Computed values

A complex of silicon-site aluminum and an oxygen vacancy in low quartz (silica) (spin magnetic moments of 1 and 0 μB in charge states 0 and -1, respectively) was studied in DFT (r2SCAN) (remark: one charge is never the lowest (negative U); such values missed their lab check), where its relaxation energy in charge state 0, from the equilibrium geometry of charge state -1 equals 1.62 eV, its Huang–Rhys factor in charge state 0, starting from the geometry of charge state -1 equals 41, its effective phonon energy at charge 0, 0/-1 configuration coordinate equals 34 meV, its relaxation energy in charge state -1, from the equilibrium geometry of charge state 0 equals 2.11 eV, its Huang–Rhys factor in charge state -1, starting from the geometry of charge state 0 equals 37 and its effective phonon energy at charge -1, 0/-1 configuration coordinate equals 52 meV. Si–C bond cleavage in the SiC or SiCO cluster model Si(OH)2F-CH2SiH3 by NH2O⁻ in aqueous solution (3 additional explicit water molecules, 1 M etchant, associative pathway, not the lowest path found) was studied in PBE0-D3(BJ)/SMD//B3LYP-D4 (remark: this method missed its lab check), where its Gibbs free energy barrier at 25 °C (largest rise from the reactants or any preceding minimum) equals 146.3 kJ/mol.